DFT results

1. Cs4TlCl5 [I4, no. 79]: r2SCAN+SOC volume per atom 41.0 Å³ per atom
2. Hf2CrN [R-3m]: DFT-HSE06 calculated electronic band gap 0.00 eV
3. Au2AgIn [P4/mmm, no. 123]: r2SCAN+D3(BJ) mean density of states in a window of roughly ±0.2 eV centred on E_F 0.307 states/eV per atom, average Fermi velocity 11.30 10⁵ m/s
4. MgAl2Se4 [Fd-3m]: DFT-PBEsol (remark: without LO-TO splitting) highest-frequency Γ mode without LO–TO splitting 368 cm-1
5. Co2PdNi2 [C2/m, no. 12]: DFT-HSE06 net spin moment 1.24 μB per atom
6. TaV3S4Se4 [P3m1, no. 156]: r2SCAN+D3(BJ) net spin moment 0.31 μB per atom
7. Na2CdSnS4 [I-4]: DFT-r2SCAN min. optical phonon freq. at Γ (imag. as negative) 73.08 cm-1, average high-frequency dielectric constant 4.150, polarization-averaged long-wavelength refractive index 2.037, birefringence Δn (n_e − n_o) 0.033
8. Mg2LaAs2 [P-3m1, no. 164]: BLYP mean density of states in a window of roughly ±0.2 eV centred on E_F 0.459 states/eV per atom
9. Ge2Sb2S2Te3 [R3m, no. 160]: rVV10 (remark: without LO-TO splitting) highest-frequency Γ mode without LO–TO splitting 223 cm-1
10. CaMgAu2Ga [I-4m2, no. 119]: MACE-MPA-0 (machine-learned potential) bulk modulus K 57 GPa
11. Sn2Si3Ge5 [R3m, no. 160], +0.75% shear deformation between [0001] and [1-100]: PET-OMAD-S (machine-learned potential) (remark: without LO-TO splitting) highest-frequency Γ mode without LO–TO splitting 378 cm-1
12. Hf5Ru3 [P4/mmm, no. 123]: DFT-HSE06 volume per atom 18.1 Å³ per atom
13. Zn6ZrO8 [Fm-3m, no. 225]: DFT-PBEsol (remark: without LO-TO splitting) highest-frequency Γ mode without LO–TO splitting 622 cm-1
14. L12 trinickel aluminide, (001) plane strained biaxially by +1.6%: MS0 calculated electronic band gap 0.00 eV; vs expt.: unstrained Ni3Al (Cu3Au type, Pm-3m): band gap = 0 eV (a metal, no gap)
15. OsP4 [C2221]: LDA+U Θ_D (elastic) 554.8 K
16. AgCuCdSiSe4 [I-4], on the lattice of AgCuZnSiSe4: DFT-r2SCAN calculated electronic band gap 0.94 eV